Calculated properties

Q: What does PBEsol give for Ta$_3$MoW$_2$B$_6$ [#5]?
A: The bulk modulus K is 325 GPa.

Task: estimate the PBEsol result for SrMgO2 [P4/nmm].
Answer: ΔH$_f$ -2.68 eV/atom

Task: estimate the r2SCAN result for Sn$_2$Pt$_2$S$_2$Te$_5$Se [#8] (remark: doubtful: it relaxed to a cell whose proportions differ from the given one's by over 8%).
Answer: bulk modulus K 26 GPa

Task: estimate the GAM result for ordered Mg$_{0.5}$Hg$_{0.5}$S [#122].
Answer: average volume per atom 25.3 A^3/atom

Q: What does r2SCAN give for ordered Co$_2$Si$_{0.5}$Ge$_{0.5}$ [#74]?
A: The softest optical mode frequency at q = 0 (negative if unstable) is 71.09 cm-1.

Q: What does PBEsol give for Sn3Si7 [R3m] (on the lattice of Ge3Si7)?
A: The softest optical mode frequency at q = 0 (negative if unstable) is 14.60 cm-1.

Q: What does LDA give for NaZnAsO$_4$ [#82] (ε_[100] = -2%, uniaxial)?
A: The energy relative to the unstrained structure is 0.577 meV/atom and the σ (uniaxial, tension positive) is -0.582 GPa.

Q: What does HSE06 give for CaMnF$_6$ [#148] (ε_[0001] = -3%, uniaxial) (remark: without LO-TO splitting)?
A: The ω$_{max}$(Γ) is 657 cm-1.